Simulation summary

We ran r²SCAN on a (001)-oriented surface of Ba<sub>2</sub>Nd<sub>2</sub>Co<sub>4</sub>O<sub>11</sub> (space group Pmmm) (terminated by Nd over Ba and, on the other side, terminated by Co<sub>2</sub>O<sub>4</sub> over Nd) and found that its mean surface energy is 1.29 J/m² and its mean tensile surface stress averaged over directions is 2.0 N/m.
When a (11-20)-oriented surface of HfV<sub>2</sub>MoO<sub>6</sub> (space group R3) (terminated by O over O, O and HfV<sub>2</sub>Mo and, on the other side, terminated by O over 2 O) is calculated with r²SCAN+U, the mean surface energy is 1.69 J/m², the filled surface states above valence top is 0.28 eV, the empty surface states below conduction bottom is 0.12 eV and the mean tensile surface stress averaged over directions is 0.8 N/m.
When the (100) surface of Pd8Ge (space group I4/mmm) (ending in Pd2Ge over 3 Pd and, on the other side, ending in 3 Pd over 3 Pd) is calculated with r²SCAN, the mean surface energy is 1.60 J/m² and the mean tensile surface stress averaged over directions is 1.5 N/m.
We ran r²SCAN on a (111)-oriented surface of half-Heusler ZrRhBi (terminated by Bi over Rh and, on the other side, terminated by Zr over Rh) and found that its mean surface energy is 1.68 J/m² and its mean tensile surface stress averaged over directions is 1.0 N/m.
We ran r²SCAN on a (131)-oriented surface of Co<sub>2</sub>As (space group Amm2) (terminated by 2 As over Co and, on the other side, terminated by CoAs over 3 Co) and found that its mean surface energy is 1.20 J/m² and its mean tensile surface stress averaged over directions is 1.8 N/m.
When the (10-12) surface of CaAgBi (space group P63mc) (ending in Ag over Bi and 2 Ca and, on the other side, ending in Bi over Ag and 2 Ca) is calculated with r²SCAN+rVV10, the mean surface energy is 0.82 J/m² and the mean tensile surface stress averaged over directions is 0.6 N/m.
When a (110)-oriented surface of GaSi<sub>64</sub> (space group P-43m) (terminated by 16 Si over 16 Si and 16 Si and, on the other side, terminated by GaSi<sub>16</sub> over 16 Si) is calculated with r²SCAN, the mean surface energy is 1.51 J/m² and the mean tensile surface stress averaged over directions is 0.4 N/m.
When the (011) surface of ScTi4N5 (space group Immm) (ending in N over Ti, N, Ti, N, Ti, N and Ti and, on the other side, ending in Sc over N) is calculated with r²SCAN, the mean surface energy is 2.20 J/m² and the mean tensile surface stress averaged over directions is 2.4 N/m.
When the (001) surface of Ba2Cu3O5 (space group Immm) (ending in Cu over O and, on the other side, ending in Ba over O) is calculated with r²SCAN, the mean surface energy is 0.49 J/m² and the mean tensile surface stress averaged over directions is 1.2 N/m.
We ran r²SCAN+rVV10 on the (110) surface of MgHg2S3 (space group Cmc21) (ending in MgHgS2 over MgHgS2 and, on the other side, ending in HgS over HgS) and found that its mean surface energy is 0.41 J/m² and its mean tensile surface stress averaged over directions is 0.1 N/m.
We ran r²SCAN+rVV10 on a (111)-oriented surface of Ga<sub>4</sub>BiAs<sub>3</sub> (space group P-43m) (terminated by half a layer of Ga over Ga and, on the other side, terminated by half a layer of Ga over BiAs<sub>3</sub>) and found that its mean surface energy is 0.83 J/m² and its mean tensile surface stress averaged over directions is 1.3 N/m.
We ran r²SCAN+rVV10 on a (001)-oriented surface of LiLaBi<sub>2</sub> (space group P4/nmm) (terminated by 2 Bi over La and, on the other side, terminated by La over Bi) and found that its mean surface energy is 1.12 J/m² and its mean tensile surface stress averaged over directions is -0.3 N/m.
When a (100)-oriented surface of L12 Ni<sub>3</sub>Sn (terminated by 2 Ni over NiSn and, on the other side, terminated by NiSn over 2 Ni) is calculated with r²SCAN, the mean surface energy is 2.11 J/m² and the mean tensile surface stress averaged over directions is 1.8 N/m.
When a (001)-oriented surface of ThFe<sub>2</sub>Al<sub>10</sub> (space group Cmcm) (terminated by ThAl<sub>4</sub> over Al and, on the other side, terminated by Al over Al and Fe<sub>2</sub>Al<sub>2</sub>) is calculated with r²SCAN, the mean surface energy is 1.33 J/m² and the mean tensile surface stress averaged over directions is 1.5 N/m.
We ran r²SCAN on the (111) surface of TaNi4Pd (space group F-43m) (ending in Pd over Ni and, on the other side, ending in 3 Ni over Ta) and found that its mean surface energy is 2.55 J/m² and its mean tensile surface stress averaged over directions is 2.4 N/m.
When the (100) surface of Y2MgSi2 (space group P4/mbm) (ending in Mg over Si and, on the other side, ending in Si over Y) is calculated with r²SCAN, the mean surface energy is 1.42 J/m² and the mean tensile surface stress averaged over directions is 0.8 N/m.